First-principles data

crystal & symmetry & case & functional & remark & result \\
\hline
tetragonal AlGaFe & I4mm & - & SevenNet-l3i5 (machine-learned potential) & - & min. optical phonon freq. at Γ (imag. as negative) 181.0 1/cm \\
Au2MnMg & - & (110) film, ≈9 Å thick, Mg → Cd substitution at the outermost Mg sites & N12 & - & magnetic moment 0.97 μB/atom \\
MgSnGe2O6 & R3 & sheet, 2 layers & PBEsol & - & calculated energy gap 3.19 eV \\
monoclinic Hg2Zn2SeTe3 & Cm & - & BEEF-vdW & - & calculated energy gap 0.00 eV \\
tetragonal Ag2ZrHf & P4mm & (1 1 0) surface plane, 9.7 Å thick & r2SCAN & - & mean NN distance 2.841 angstrom; extent of the slab's atomic coordinates along the surface normal 7.475 angstrom; separation of the closest pair of atoms 2.777 angstrom \\
GaAl4PAs4 & Imm2 & (100) surface, 6.0 Å film & PBEsol & - & valence band maximum below the vacuum level 5.38 eV \\
B-Ta2O5 & - & Ce_Ta, sublattice concentration 1/12 & AM05+U & doubtful & total magnetic moment per cell 0.477 μB; maximum site-projected spin moment 0.051 μB \\
monoclinic Sn2Ge2AsO7 & Cm & far configuration & SevenNet-l3i5 (machine-learned potential) & - & pair binding energy (negative = bound) -1.258 eV \\
cubic Cu2Ti3O & P4_132 & Va_Cu⁰, 24-atom supercell & r2SCAN & - & density of states within about 0.4 eV of the Fermi energy 0.918 states/eV per atom \\
trigonal Al2LaSi2 & P-3m1 & Al_Si⁰, 45-atom supercell & PBEsol & - & density of states within about 0.4 eV of the Fermi energy 0.346 states/eV per atom \\
tetragonal SnLa3O2 & I4/mmm & Va_La⁰ (4-fold site), 30-atom supercell & r2SCAN & - & average outward movement of the atoms coordinating the defect site 0.245 angstrom; maximum host-atom displacement Δr_max 0.317 angstrom \\
BaAu3Si & I4mm & (100) surface, 4.7 Å film & r2SCAN & - & mean NN distance 2.592 angstrom; extent of the slab's atomic coordinates along the surface normal 2.682 angstrom; separation of the closest pair of atoms 2.400 angstrom \\
monoclinic MnTiO4 & P2/c & (0 0 1) surface plane, 9.7 Å thick & HSE06 & not the ground state & valence band maximum below the vacuum level 8.03 eV \\
orthorhombic UAs2 & Pnma & (0 1 0) surface plane, 3.8 Å thick & PBEsol & - & maximum site-projected spin moment 0.000 μB \\
Ca2W2N5 & C2/m & (001) surface, 5.7 Å film & PET-MAD-S 1.6 (machine-learned potential) & - & γ_surf 0.91 J m-2 \\
ilmenite-type ZnSiO3 & - & Ru_Si, sublattice concentration 1/8 & r2SCAN & - & total magnetic moment per cell 2 μB \\
TiAuAl & P-6m2 & (11-20) surface, 4.3 Å film & rev-vdW-DF2 & - & calculated energy gap 0.00 eV \\
rhombohedral AlCuAg2Sc4 & R-3m & (11-20) surface plane, 9.5 Å thick & PET-OMat-S (machine-learned potential) & - & γ_surf 1.09 J m-2 \\
hexagonal Pd3V & P6_3/mmc & (0001) surface plane, 6.6 Å thick & HSE06 & doubtful: the cells may be in different spin or electronic states, so their differences needn't come from the stated change & density of states within about 0.2 eV of the Fermi energy 0.325 states/eV per atom; spin polarization near the Fermi level 36.60 %; maximum site-projected spin moment 2.178 μB \\
monoclinic Zn3Cd2MgSe6 & Cm & Sb_Cd (site 2 of 2), sublattice concentration 1/6 & HSE06 & doubtful: a missing or small moment may come from starting with too little spin, or none & calculated widest DOS gap near the Fermi level EF 1.356 eV; calculated energy of the lowest unoccupied state relative to the highest occupied state 0.000 eV \\
tetragonal AgPd3Ca2Sb4 & P-4m2 & Va_Sb⁰ (site 1 of 3), 30-atom supercell & r2SCAN & - & average outward movement of the atoms coordinating the defect site 0.054 angstrom; maximum host-atom displacement Δr_max 0.179 angstrom \\
MgNb2S4 & Pnnm & (001) surface, 8.4 Å film & r²SCAN+rVV10 & - & conduction band minimum below the vacuum level 4.23 eV \\
ullmannite-type PdSbSe & - & Va_Sb⁰, 24-atom supercell & r2SCAN & - & average outward movement of the atoms coordinating the defect site 0.038 angstrom; maximum host-atom displacement Δr_max 0.071 angstrom \\
trigonal Mo2VTiN4 & P3m1 & (11-20) surface plane, 4.2 Å thick & EV93 & - & density of states within about 0.2 eV of the Fermi energy 0.488 states/eV per atom \\